Within harmonic transition-state theory on rev-vdW-DF2, the reaction Mo(CH2CHCH2)Cp(CO)2* → Mo(CH2CHCH2)(CO)2* + (Cp)* on Mo(321) precovered with 1.8 CH2CHCH2 per nm² (cell cross-section 1.67 nm^2) (remark: this method missed its lab check on clean surfaces' barriers; the layer rearranges into a higher form than its reference, and a lower one may exist; the search may have missed a lower arrangement of the layer; may be too fast, as any rise to the separated fragments isn't counted) is found to have a log10 γ (reaction probability per gas-phase collision with the surface, no blocking by the layer, 300 °C) of 0.0.

HCOOH(a) → HCO(a) + OH(a) on Ru(10-15) precovered with 8.9 × 10¹⁴ CO/cm² (cell cross-section 1.35 nm^2) was studied in harmonic transition-state theory on rev-vdW-DF2 (remark: this method missed its lab check on clean surfaces' barriers; the barrier may be too high, as the path starts above the reactants' lowest state; the layer rearranges into a higher form than its reference, and a lower one may exist; the search may have missed a lower arrangement of the layer; any barrier to entering the layer is left out), where its log10 γ (reaction probability per gas-phase collision with the surface, no blocking by the layer, 300 °C) equals -6.6.

Within harmonic transition-state theory on RPBE//rev-vdW-DF2, the reaction Rh(CH2CHCHCH2)(Cp)* → Rh(CH2CHCHCH2)* + (Cp)* on Rh(211) precovered with 7.9 NH per nm² (cell cross-section 1.78 nm^2) (remark: may be too fast, as any rise to the separated fragments isn't counted) is found to have a log10 γ (reaction probability per gas-phase collision with the surface, no blocking by the layer, 300 °C) of -26.1.

the elementary step Ir(hfac)(CO)2* → Ir(CF3C(O)CC(CF3)O)(CO)2* + H* on B-precovered Ir(111) (23.0 B/nm²) (1.61 nm² cell, hfac: hexafluoroacetylacetonate) was studied in harmonic transition-state theory on RPBE//rev-vdW-DF2 (remark: the layer has a lower arrangement that the search missed; the surface itself rearranges; the layer rearranges into a higher form than its reference, and a lower one may exist; the search may have missed a lower arrangement of the layer; may be too fast, as any rise to the separated fragments isn't counted), where its log₁₀ of the surface reaction probability per collision from the gas phase at 300 °C equals -16.0.